Crystal & Symmetry & System & Method & Remark & Result \\
\hline
GaN & - & beryllium substituting for gallium ($\mathrm{Be_{Ga}}$), charge 0, spin 1/2, about C3v symmetry, nucleus: N with 3 Ga at 1.94 Å, with the most spin & DFT-HSE06 & - & l = 1 component of the spin population in the atom's PAW sphere 0.513 electrons \\
W-for-Al substitution at the Σ3 (112)[1-10] STGB of L1_2 Al$_{3}$Sc & - & Al substitutional site, 3.4 Å off the boundary plane, 1 solute/1.64 nm² & DFT-r2SCAN & not checked against measurements & ΔE$_{seg}$ from a substitutional site in bulk Al$_{3}$Sc (negative = attractive) 0.08 eV \\
dissociation of adsorbed HCOOH into adsorbed COOH and H on C$_{2}$H$_{5}$-precovered Ru(10-15) (5.9 C$_{2}$H$_{5}$ per nm²) & - & simulation cell of 1.35 nm² in the surface plane & optB88-vdW//rev-vdW-DF2 & the same calculation in rev-vdW-DF2 missed its lab check on clean surfaces' barriers; the layer rearranges into a higher form than its reference, and a lower one may exist; the layer has a lower arrangement that the search missed; the search may have missed a lower arrangement of the layer & activation energy from the adsorbed reactant 0.79 eV \\
gas-phase dissociative electron attachment e⁻ + Ni(OH)(dmamp) → Ni(dmamp)⁻ + OH & - & dmamp: 1-dimethylamino-2-methyl-2-propoxo & r2SCAN-D4//ωB97X-D3(BJ) & not checked against measurements; a ground state's spin is unsure & reaction threshold energy from thermochemistry at 0 K 3.85 eV \\
the reaction CH3* → CH2* + H* on Si-terminated MnP-type RhSi(011) (axes b < a < c) precovered with 8.8 CH3 per nm² & - & 1.58 nm² cell & r2SCAN+rVV10//rev-vdW-DF2 & the same calculation in rev-vdW-DF2 missed its lab check on clean surfaces' barriers; the layer has a lower arrangement that the search missed; counts from the reactant's rearranged layer; the search may have missed a lower arrangement of the layer & transition-state energy relative to that on the clean surface, both referenced to the gas phase 0.75 eV \\
hydroxylated wurtzite ZnO(0001) surface with 5.6 OH per nm² in bridge sites & - & surface O atom (bonded to Zn, and to Sn of the adsorbate; accepting an H bond from O; 0.5 Å above the adsorbate-free surface's top heavy atom) beside the adsorbed product of the step O-Sn(NMe2)3* + H2O → O-Sn(NMe2)2(OH)* + HNMe2 (earlier: Sn(NMe2)4 binds at O-H and loses NMe2 as HNMe2), at a coverage of 0.92/nm² & PBEsol ΔSCF on r2SCAN+rVV10 geometries & its lab check passed, but had no case like this; the slab has an unscreened polarization field; the slab's own field lowers the top's lines by roughly 0.2 eV against the substrate's; the product may have lower forms & O 1s BE (vs. E$_{vac}$ of the adsorbate-free surface, one-point calibration to experiment) 532.42 eV; O 1s chemical shift referenced to the substrate's own O 1s line -1.10 eV \\
MgZnO$_{2}$ & Pmc2$_{1}$, orthorhombic & bismuth substituting for zinc ($\mathrm{Bi_{Zn}}$), alloy with an ordered atomic arrangement & DFT-HSE06 & - & nearest-neighbour distance d$_{NN}$ of Bi (neighbour: O), charge +3 2.01 Å; Bi dopant offset from the lattice site at q = +3 0.26 Å; nearest-neighbour distance d$_{NN}$ of Bi (neighbour: O), charge +2 2.10 Å; Bi dopant offset from the lattice site at q = +2 0.09 Å; nearest-neighbour distance d$_{NN}$ of Bi (neighbour: O), charge +1 2.19 Å; Bi dopant offset from the lattice site at q = +1 0.05 Å \\
amorphous Ga$_{2}$O$_{3}$ & - & Ga atom (with a share of the trapped electrons; neighbours O at 1.87, 1.96 and 1.98 Å; nearest metal Ga at 2.68 Å; 1.61 Å from the defect) at an O vacancy (charge 0; the missing O was bonded to 3 Ga; nearest metals Ga at 1.6 Å, Ga at 1.8 Å, Ga at 2.1 Å, Ga at 3.1 Å and Ga at 3.3 Å) & DFT-r2SCAN & not checked against measurements; a learned potential made the glass; with the core hole its sign may differ & initial-state ΔBE(Ga 1s) vs. the Ga mean in the defect-free film -0.20 eV; defect-induced initial-state shift in the Ga 1s binding energy of the same atom -0.20 eV \\